DFT results

crystal  system  theory  remark  energy required to break the bond at T = 0 K [eV]
gas-phase dissociation Zr(CH2tBu)Cl3 → Zr(CH2tBu)Cl2 + Cl  -  r2SCAN-D4//ωB97X-D3(BJ)  not checked against measurements  5.13
gas-phase dissociation WO2Et2 → WO2Et + C2H5  -  r2SCAN-D4//ωB97X-D3(BJ)  not checked against measurements  3.03
gas-phase dissociation BHEt → BH + C2H5  -  ωB97M-V//ωB97X-D3(BJ)  not checked against measurements  3.40
vapor-phase BF₂(OH₂) splitting into neutral BF₂ and H₂O fragments  -  B2GP-PLYP-D3(BJ)//ωB97X-D3(BJ)  not checked against measurements  0.18
the gas-phase dissociation Sn(SiCl3)Cl3 → Sn(SiCl3)Cl2 + Cl  -  ωB97M-V//ωB97X-D3(BJ)  not checked against measurements  3.64
the gas-phase dissociation acnac → CH3C(O)CHC(CH3)NCH2 + H  parent molecule: the neutral radical of the 4-methylamino-3-penten-2-onato ligand  ωB97M-V//ωB97X-D3(BJ)  not checked against measurements  1.93
F atom loss from gaseous ZrF(NH₂) to form Zr(NH₂)  -  CCSD(T)//ωB97X-D3(BJ)  not checked against measurements; a ground state's spin is unsure  6.54
vapor-phase La(OH)₂ splitting into neutral La(OH) and OH fragments  -  r2SCAN-D4//ωB97X-D3(BJ)  not checked against measurements  5.12